## CdPdAu$_6$ (I4/mmm)
BLYP results
remark: doubtful
electronic density of states near the Fermi level (within about 0.2 eV): 0.325 states/eV per atom

## mercury monoxide (HgO) (R3m), using the CdO cell parameters
vdW-DF2 results
electronic density of states near the Fermi level (within about 0.2 eV): 0.119 states/eV per atom

## Na2Pt3Te4 (Fmmm)
DFT (PBEsol) results
electronic density of states near the Fermi level (within about 0.2 eV): 0.203 states/eV per atom

## Nb4C2SeSTe2 (Cm, monoclinic), +1% biaxial strain in the (100) plane
vdW-DF-cx results
remark: doubtful
electronic density of states near the Fermi level (within about 0.2 eV): 0.186 states/eV per atom

## SrAuSi3 (I4mm)
DFT-LDA results
electronic density of states near the Fermi level (within about 0.2 eV): 0.249 states/eV per atom

## CaAgI$_5$Br (P1)
hybrid DFT (HSE06) results
electronic density of states near the Fermi level (within about 0.2 eV): 0.352 states/eV per atom
arithmetic mean of the Voigt and Reuss shear moduli: 4.91 GPa
E$_{Hill}$: 12.94 GPa
ν$_H$: 0.317
longitudinal acoustic velocity (polycrystalline average): 2.021 km s⁻¹
transverse acoustic velocity v$_T$ in polycrystalline form: 1.046 km s⁻¹

## Hf$_3$BN$_2$ (Immm), (001) in-plane biaxial strain of -2.25%
DFT-LDA results
electronic density of states near the Fermi level (within about 0.2 eV): 0.255 states/eV per atom
strain energy per atom: 22.03 meV atom⁻¹
mean in-plane stress σ$_∥$ (positive = tensile): -13.57 GPa

## gallium sesquitelluride (Ga$_2$Te$_3$) (R$\bar{3}$m)
hybrid DFT (HSE06) results
electronic density of states near the Fermi level (within about 0.2 eV): 0.260 states/eV per atom

## HfV$_2$B$_6$ (P6/mmm)
DFT (r2SCAN) results
electronic density of states near the Fermi level (within about 0.2 eV): 0.362 states/eV per atom

## BaSrZnAg (F$\bar{4}$3m)
HISS results
electronic density of states near the Fermi level (within about 0.2 eV): 0.798 states/eV per atom
average Fermi velocity: 5.103 10⁵ m/s
arithmetic mean of the Voigt and Reuss shear moduli: 13.29 GPa
E$_{Hill}$: 33.35 GPa
elastic stiffness constant C$_{11}$: 38.77 GPa
elastic stiffness constant C$_{12}$: 14.57 GPa

## BiIn$_2$SbTe$_6$ (Cm), [100], [010] shear strain component = +2.25%
OFR2 results
remark: doubtful: the k-mesh, or the interpolation on it, may be too coarse
electronic density of states near the Fermi level (within about 0.2 eV): 0.096 states/eV per atom

## Sr$_2$Cu (I4/mmm), using the Sr$_2$Au cell parameters
DFT-LDA results
remark: doubtful
electronic density of states near the Fermi level (within about 0.2 eV): 0.968 states/eV per atom
average Fermi velocity: 3.908 10⁵ m/s